Calculations on HfNb₅N₆ (P6̄m2, No. 187) with BLYP yield a density of states N(E) averaged over approximately E_F ± 0.4 eV of 0.248 states/eV per atom.
With DFT (r2SCAN), we obtain for ScSb₃S₆ (R3̄, No. 148) a formation energy per atom of -0.74 eV atom⁻¹.
Calculations on Mo₂W₂Se₇S (Cm, No. 8) (uniaxial [001] strain of -1.5%, laterally clamped) with r2SCAN+D3(BJ) yield a lowest Γ-point phonon frequency excluding acoustic modes (imaginary reported as negative) of 25.27 cm^-1.
Experimentally, unstrained Ga2O3 (β, C2/m) has a smallest direct gap of 4.9 eV (ARPES). Calculations on β-gallium oxide (-1.5% equibiaxial strain in (001)) with hybrid DFT (HSE06) yield a calculated smallest valence-to-conduction band gap at the same k-point of 4.335 eV.